First-principles data

Q: What does r²SCAN shifted to the HSE06 gap give for zinc fluorosilicate (ZnSiF6) in P-31c?
A: The refractive index in the long-wavelength limit is 1.43, the ε∞ is 2.04, the real refractive index (589 nm) is 1.43, the Δn (long-wavelength limit) is 0.004, the optical anisotropy Δn (589 nm) is 0.004 and the V-number is 130.

Q: What does r²SCAN+rVV10 shifted to the HSE06 gap give for Cs4CdCl6 in R-3c?
A: The refractive index in the long-wavelength limit is 1.66, the ε∞ is 2.75, the real refractive index (589 nm) is 1.68, the Δn (long-wavelength limit) is 0.008, the optical anisotropy Δn (589 nm) is 0.009 and the V-number is 44.
As measured, it has a refractive index of 1.74 (at 589 nm, middle principal value).

Task: estimate the r²SCAN+rVV10 shifted to the HSE06 gap result for Sb2S3 in R-3m.
Answer: refractive index in the long-wavelength limit 4.13, ε∞ 17.0, real refractive index (589 nm) 5.23, Δn (long-wavelength limit) 0.341, optical anisotropy Δn (589 nm) 1.571 and direct-transition absorption onset at α = 1 × 10⁴ cm⁻¹ 1.17 eV
Measurements on Sb2S3 (amorphous) find a refractive index of 2.943 (at 800 nm, ellipsometry). Measurements on Sb2S3 (orthorhombic, Pnma) find an electronic permittivity of 7.2 (in the basal plane). Measurements on Sb2S3 (stibnite, Pnma) find a size of the birefringence of 0.61 (single crystal, at 610 nm, difference of two measured principal indices).

Q: What does r²SCAN+rVV10 shifted to the HSE06 gap give for Sr2HfSe4 in Pbam?
A: The refractive index in the long-wavelength limit is 2.52, the ε∞ is 6.35, the real refractive index (589 nm) is 2.79, the Δn (long-wavelength limit) is 0.125, the optical anisotropy Δn (589 nm) is 0.322 and the direct-transition absorption onset at α = 1 × 10⁴ cm⁻¹ is 2.26 eV.

Task: estimate the r²SCAN shifted to the HSE06 gap result for Ba2SrSn2O7 in I4/mmm.
Answer: refractive index in the long-wavelength limit 1.93, ε∞ 3.73, real refractive index (589 nm) 1.97, Δn (long-wavelength limit) 0.021, optical anisotropy Δn (589 nm) 0.023 and V-number 36

Task: estimate the r²SCAN+rVV10 shifted to the HSE06 gap result for Rb2NpCl4F2 in C2/m.
Answer: refractive index in the long-wavelength limit 1.64, ε∞ 2.70, real refractive index (589 nm) 1.66, Δn (long-wavelength limit) 0.076, optical anisotropy Δn (589 nm) 0.084 and V-number 49

Task: estimate the r²SCAN shifted to the HSE06 gap result for RbLa3F10 in Fm-3m.
Answer: refractive index in the long-wavelength limit 1.52, ε∞ 2.33, real refractive index (589 nm) 1.53, V-number 89, direct-transition absorption onset at α = 1 × 10⁴ cm⁻¹ 9.00 eV and calculated offset of the absorption onset above the band gap 0.28 eV

Q: What does r²SCAN shifted to the HSE06 gap give for ordered K0.25Na0.75CdF3 in Im-3?
A: The refractive index in the long-wavelength limit is 1.46, the ε∞ is 2.15, the real refractive index (589 nm) is 1.47, the V-number is 68, the direct-transition absorption onset at α = 1 × 10⁴ cm⁻¹ is 6.74 eV and the calculated offset of the absorption onset above the band gap is 1.38 eV.

Q: What does r²SCAN shifted to the HSE06 gap give for monoclinic Bi2Te2O5(TeO3)2?
A: The refractive index in the long-wavelength limit is 2.21, the ε∞ is 4.91, the real refractive index (589 nm) is 2.30, the Δn (long-wavelength limit) is 0.071, the optical anisotropy Δn (589 nm) is 0.084 and the V-number is 21.
When Bi2Te2O5(TeO3)2 (chekhovichite, P21) is measured, the refractive index is 2.45 (at 589 nm, least principal value).

Task: estimate the r²SCAN shifted to the HSE06 gap result for MnCm6Si2S14 in P3.
Answer: refractive index in the long-wavelength limit 2.58, ε∞ 6.65, real refractive index (589 nm) 2.74, Δn (long-wavelength limit) 0.016, optical anisotropy Δn (589 nm) 0.024 and direct-transition absorption onset at α = 1 × 10⁴ cm⁻¹ 2.65 eV

Q: What does r²SCAN+rVV10 shifted to the HSE06 gap give for Cs4Ca3Cl10 in I4/mmm?
A: The refractive index in the long-wavelength limit is 1.64, the ε∞ is 2.70, the real refractive index (589 nm) is 1.66, the Δn (long-wavelength limit) is 0.003, the optical anisotropy Δn (589 nm) is 0.003 and the V-number is 48.

Task: estimate the r²SCAN shifted to the HSE06 gap result for RhSbF6 in Fm-3m.
Answer: refractive index in the long-wavelength limit 1.99, ε∞ 3.95, real refractive index (589 nm) 2.20, V-number 5.1, direct-transition absorption onset at α = 1 × 10⁴ cm⁻¹ 2.98 eV and calculated offset of the absorption onset above the band gap 0.01 eV

Task: estimate the r²SCAN+rVV10 shifted to the HSE06 gap result for CsRbPdBr4 in Pmmm.
Answer: refractive index in the long-wavelength limit 1.78, ε∞ 3.17, real refractive index (589 nm) 1.84, Δn (long-wavelength limit) 0.229, optical anisotropy Δn (589 nm) 0.285 and direct-transition absorption onset at α = 1 × 10⁴ cm⁻¹ 3.56 eV

Task: estimate the r²SCAN+rVV10 shifted to the HSE06 gap result for TlCu2ZrCl8 in P-1.
Answer: refractive index in the long-wavelength limit 2.20, ε∞ 4.85, real refractive index (589 nm) 1.92, Δn (long-wavelength limit) 0.469, optical anisotropy Δn (589 nm) 0.268 and direct-transition absorption onset at α = 1 × 10⁴ cm⁻¹ 1.04 eV

Task: estimate the r²SCAN+rVV10 shifted to the HSE06 gap result for C15H14Cl2N2O2 in P-1.
Answer: refractive index in the long-wavelength limit 1.76, ε∞ 3.10, real refractive index (589 nm) 1.81, Δn (long-wavelength limit) 0.391, optical anisotropy Δn (589 nm) 0.444 and V-number 22

Task: estimate the r²SCAN shifted to the HSE06 gap result for CaMnZnH6 in P63/mmc.
Answer: refractive index in the long-wavelength limit 2.49, ε∞ 6.20, real refractive index (589 nm) 3.09, Δn (long-wavelength limit) 0.246, optical anisotropy Δn (589 nm) 0.740 and direct-transition absorption onset at α = 1 × 10⁴ cm⁻¹ 1.82 eV

Q: What does r²SCAN shifted to the HSE06 gap give for HgMnS2 in R-3m?
A: The refractive index in the long-wavelength limit is 4.25, the ε∞ is 18.1, the real refractive index (589 nm) is 4.03, the Δn (long-wavelength limit) is 0.081, the optical anisotropy Δn (589 nm) is 0.993 and the direct-transition absorption onset at α = 1 × 10⁴ cm⁻¹ is 0.78 eV.

Task: estimate the r²SCAN shifted to the HSE06 gap with spin–orbit coupling result for BiHfTaO6 in P-31c.
Answer: refractive index in the long-wavelength limit 2.25, ε∞ 5.07, real refractive index (589 nm) 2.34, Δn (long-wavelength limit) 0.048, optical anisotropy Δn (589 nm) 0.039 and V-number 18

Q: What does r²SCAN+rVV10 shifted to the HSE06 gap give for RbPbAs in P63mc?
A: The refractive index in the long-wavelength limit is 3.27, the ε∞ is 10.7, the real refractive index (589 nm) is 3.79, the Δn (long-wavelength limit) is 0.466, the optical anisotropy Δn (589 nm) is 1.191 and the direct-transition absorption onset at α = 1 × 10⁴ cm⁻¹ is 0.86 eV.

Q: What does r²SCAN shifted to the HSE06 gap give for KH2PO4 in P21/c?
A: The refractive index in the long-wavelength limit is 1.52, the ε∞ is 2.30, the real refractive index (589 nm) is 1.52, the Δn (long-wavelength limit) is 0.022, the optical anisotropy Δn (589 nm) is 0.022 and the V-number is 87.
In the lab, KH2PO4 (I-42d) shows a refractive index of 1.474 (at 488 nm), an electronic permittivity of 2.16 (single crystal, at 500 nm, along c, square of index near 500 nm, not long-wavelength limit) and a size of the birefringence of 0.0418 (at 532 nm).

Q: What does r²SCAN+rVV10 shifted to the HSE06 gap give for CuHgMnSnSe4 in I-4?
A: The refractive index in the long-wavelength limit is 4.58, the ε∞ is 20.9, the real refractive index (589 nm) is 3.09, the Δn (long-wavelength limit) is 2.071, the optical anisotropy Δn (589 nm) is 0.438 and the direct-transition absorption onset at α = 1 × 10⁴ cm⁻¹ is 0.51 eV.

Task: estimate the r²SCAN+rVV10 shifted to the HSE06 gap result for Rb2USe2S2 in Immm.
Answer: refractive index in the long-wavelength limit 2.51, ε∞ 6.32, real refractive index (589 nm) 2.80, Δn (long-wavelength limit) 0.402, optical anisotropy Δn (589 nm) 0.539 and direct-transition absorption onset at α = 1 × 10⁴ cm⁻¹ 1.43 eV

Task: estimate the r²SCAN shifted to the HSE06 gap result for Ca2CuNSe in P4/mmm.
Answer: refractive index in the long-wavelength limit 2.53, ε∞ 6.39, real refractive index (589 nm) 2.78, Δn (long-wavelength limit) 0.092, optical anisotropy Δn (589 nm) 0.292 and direct-transition absorption onset at α = 1 × 10⁴ cm⁻¹ 2.31 eV

Task: estimate the r²SCAN shifted to the HSE06 gap result for SrMg3(P2O7)2 in P21/c.
Answer: refractive index in the long-wavelength limit 1.61, ε∞ 2.59, real refractive index (589 nm) 1.62, Δn (long-wavelength limit) 0.013, optical anisotropy Δn (589 nm) 0.013 and V-number 87

Q: What does r²SCAN shifted to the HSE06 gap give for pyrite-type ZnSe2 in Pa-3?
A: The refractive index in the long-wavelength limit is 3.04, the ε∞ is 9.22, the real refractive index (589 nm) is 3.63, the direct-transition absorption onset at α = 1 × 10⁴ cm⁻¹ is 2.14 eV, the calculated offset of the absorption onset above the band gap is 0.47 eV and the direct-transition absorption onset at α = 10 × 10⁴ cm⁻¹ is 2.43 eV.

Q: What does r²SCAN+rVV10 shifted to the HSE06 gap give for LiBr3 in R-3m?
A: The refractive index in the long-wavelength limit is 2.25, the ε∞ is 5.06, the real refractive index (589 nm) is 2.49, the Δn (long-wavelength limit) is 1.363, the optical anisotropy Δn (589 nm) is 1.799 and the direct-transition absorption onset at α = 1 × 10⁴ cm⁻¹ is 2.58 eV.

Q: What does r²SCAN shifted to the HSE06 gap give for CsRbHfF6 in P-31c?
A: The refractive index in the long-wavelength limit is 1.41, the ε∞ is 1.98, the real refractive index (589 nm) is 1.41, the Δn (long-wavelength limit) is 0.011, the optical anisotropy Δn (589 nm) is 0.012 and the V-number is 88.

Task: estimate the r²SCAN+rVV10 shifted to the HSE06 gap result for PrTeCl in P4/nmm.
Answer: refractive index in the long-wavelength limit 2.82, ε∞ 7.97, real refractive index (589 nm) 3.10, Δn (long-wavelength limit) 0.216, optical anisotropy Δn (589 nm) 0.298 and direct-transition absorption onset at α = 1 × 10⁴ cm⁻¹ 1.35 eV

Q: What does r²SCAN+rVV10 shifted to the HSE06 gap give for Ba2TiS4 in Pnma?
A: The refractive index in the long-wavelength limit is 2.36, the ε∞ is 5.55, the real refractive index (589 nm) is 2.52, the Δn (long-wavelength limit) is 0.060, the optical anisotropy Δn (589 nm) is 0.073 and the V-number is 9.8.

Q: What does r²SCAN+rVV10 shifted to the HSE06 gap give for C18H15NO4 in P-1?
A: The refractive index in the long-wavelength limit is 1.89, the ε∞ is 3.56, the real refractive index (589 nm) is 2.00, the Δn (long-wavelength limit) is 0.564, the optical anisotropy Δn (589 nm) is 0.726 and the V-number is 7.4.

Q: What does r²SCAN+U shifted to the HSE06 gap give for Ba2NdMoO6 in C2/m?
A: The refractive index in the long-wavelength limit is 2.21, the ε∞ is 4.87, the real refractive index (589 nm) is 2.28, the Δn (long-wavelength limit) is 0.053, the optical anisotropy Δn (589 nm) is 0.055 and the direct-transition absorption onset at α = 1 × 10⁴ cm⁻¹ is 3.06 eV.

Task: estimate the r²SCAN+U shifted to the HSE06 gap result for TlMnIn2O6 in P1.
Answer: refractive index in the long-wavelength limit 2.24, ε∞ 5.00, real refractive index (589 nm) 2.39, Δn (long-wavelength limit) 0.113, optical anisotropy Δn (589 nm) 0.131 and direct-transition absorption onset at α = 1 × 10⁴ cm⁻¹ 2.44 eV